Computed values

Within rev-vdW-DF2//r²SCAN+rVV10, the etch step (*O)3Si(OH) + HF(g) → (*O)2SiF(OH) + *OH (HF breaking the Si-O back bond) on α-quartz SiO2(10-10) with 7.6 × 10¹⁴ vicinal silanols cm⁻² (cell area 1.31 nm²) (remark: r2SCAN+rVV10 missed its lab check on barriers) is found to have an activation energy from the adsorbed state of 1.92 eV and an energy of the transition state with respect to the infinitely separated reactants of 1.29 eV.